1. NiCoTe4 in C2/m: r²SCAN+rVV10 absorption cross section per unit volume of a small sphere in water from 400 to 700 nm 18 μm²/μm³, absorption cross section per unit volume of a small sphere in water from 700 to 1350 nm 4.8 μm²/μm³